Formula & Symmetry & Case & Theory & Remark & Result \\
\hline
Zn2SnO4 & P4122 & Mo on Zn's site, on the 4a site with 6 O neighbours at a mean 2.13 Å & DFT-r2SCAN & a lower state may be missing; the spin is unsure & local magnetic moment on the Mo atom in charge state +1, within its PAW sphere 2.54 μ_B \\
Al7BN8 & Cm & point defect Mo(i), ordered alloy & DFT-r2SCAN & the spin is unsure; a lower state may be missing & local magnetic moment on the Mo atom in charge state -1, within its PAW sphere 0.87 μ_B; local magnetic moment on the Mo atom in charge state -2, within its PAW sphere 1.42 μ_B; local magnetic moment on the Mo atom in charge state -3, within its PAW sphere 2.03 μ_B \\